Task: estimate the DD-PBE0 on HSE06 geometries result for an O interstitial in beta-gallium oxide (space group C2/m, monoclinic) (charge +1, spin 1/2, about C1 symmetry, nucleus: Ga with 6 O at 1.92 to 2.06 Å, 2.94 Å from the atom with the most spin) (remark: the isotropic part lacks core polarization).
Answer: isotropic ⁶⁹Ga hyperfine coupling a -19.0 MHz and axial ⁶⁹Ga hyperfine coupling b (A∥ = a + 2b) 0.11 MHz

Task: estimate the PBEsol on HSE06 geometries result for F at an interstitial site in IGZO (space group P2/m, monoclinic) (Ga and Zn ordered in rows, charge 0, spin 1/2, about Cs symmetry, nucleus: Ga with 4 O at 1.81 to 1.86 Å, 1.81 Å from the atom with the most spin) (remark: the isotropic part lacks core polarization).
Answer: isotropic ⁶⁹Ga hyperfine coupling a -50.1 MHz and axial ⁶⁹Ga hyperfine coupling b (A∥ = a + 2b) 1.90 MHz

Task: estimate the HSE06 result for a Ge atom occupying a N lattice site in wurtzite gallium nitride (charge +1, spin 1, about C3v symmetry, nucleus: Ga with 3 N at 1.90 to 1.92 Å and 1 Ge at 2.35 Å, 2.35 Å from the atom with the most spin, mean of 3 alike) (remark: the isotropic part lacks core polarization).
Answer: isotropic ⁶⁹Ga hyperfine coupling a 19.8 MHz and axial ⁶⁹Ga hyperfine coupling b (A∥ = a + 2b) 27.1 MHz

Q: What does DD-PBE0 on HSE06 geometries give for an As vacancy defect in cubic gallium arsenide (charge 0, spin 1/2, about Cs symmetry, nucleus: Ga with 4 As at 2.45 to 2.46 Å, 4.13 Å from the atom with the most spin) (remark: this charge is never the stable one; the isotropic part lacks core polarization)?
A: The isotropic ⁶⁹Ga hyperfine coupling a is 119 MHz and the axial ⁶⁹Ga hyperfine coupling b (A∥ = a + 2b) is 5.06 MHz.